| crystal | symmetry | functional | result |
|---|---|---|---|
| Zn2GaO2N | Cmc21 | r2SCAN meta-GGA | nearest neighbours (Ga–N) 1.89 Å; nearest neighbours (Ga–O) 1.91 Å; nearest neighbours (Zn–N) 1.95 Å |
| Br5 Li1 Pb1 Rb2 | Cmc21 | r²SCAN+rVV10 | nearest neighbours (Li–Br) 2.44 Å; nearest neighbours (Pb–Br) 2.92 Å; nearest neighbours (Rb–Br) 3.33 Å |
| N3 Ni1 O9 | Ima2 | r²SCAN+U | nearest neighbours (N–O) 1.20 Å; nearest neighbours (Ni–O) 1.98 Å |
| Co3 Ga4 Rh1 | Pmmm | r2SCAN meta-GGA | nearest neighbours (Co–Ga) 2.44 Å; nearest neighbours (Rh–Ga) 2.51 Å |